First-principles data

## In2AsP [P4/nmm, #129], (2,2) superlattice
HSE06 results
remark: doubtful: it includes the strain energy of another functional's geometry
heat of formation: -0.04 eV per atom

## CsScTe2 [R-3m, #166]
HSE06 results
heat of formation: -1.45 eV per atom